Simulation summary

crystal; space group; system; theory; remark; result
A-La2O3; -; Co interstitial defect (Co_i), chemical potentials referenced to the elemental phases; r2SCAN with HSE06 band edges; "a lower state may be missing; not checked against measurements"; "formation energy for EF in the middle of the band gap 2.49 eV; most stable charge state with the Fermi level at midgap 1 e"
clean, distorted cubic TaN(100) surface; -; "surface Ta atom (bonded to 5 N, and to N of the adsorbate; 0.6 Å below the adsorbate-free surface's top heavy atom; one of 3 alike) beside reacted Sn(NMe2)4 (split into C6H18N3Sn (on Ta) and C2H6N (on Ta)), areal coverage of 0.65 per square nanometer"; RPBE ΔSCF on r2SCAN+rVV10 geometries; "its lab check passed, but had no case like this; the thin slab distorts; the surface is metastable, as it has a lower form; the slab is probably too thin, so it may be 0.4 eV off; its calibration, in a metal, may not carry over; other products may be lower"; Ta 4f7/2 BE (vs. EF, one-point calibration to experiment) 23.86 eV
GaAs; F-43m; Au on Ga's site at the Ga core of the Frank partial of vacancy type, Burgers vector 1/3⟨111⟩, line along ⟨110⟩, fault plane (111), lowest core structure found, one defect per 16.0 Å of line; r2SCAN meta-GGA; not checked against measurements; "charge transition level ε(0/-2) at the dislocation core, relative to the bulk VBM 0.76 eV; (+1/0) transition level above the bulk valence band maximum for the defect in bulk material 0.02 eV; (0/-1) transition level above the bulk valence band maximum for the defect in bulk material 0.27 eV; (-1/-2) transition level above the bulk valence band maximum for the defect in bulk material 0.57 eV"
NiSi; No. 62; defect complex of Ge_Si with off-centre O_Ni, MnP-type, 96-site supercell, pair separation 4.58 Å, lattice-site separation 4.04 Å, no common host neighbors, O coordinated by 3 Si; r2SCAN meta-GGA; -; "relaxation volume change ΔV_rel on pairing 0.0 Å³; greatest distance moved by a host atom 0.32 Å; Ge Bader charge 0.24 e; d_min(Ge-Ni) 2.32 Å; displacement of Ge from the ideal lattice site 0.05 Å; O Bader charge -1.73 e"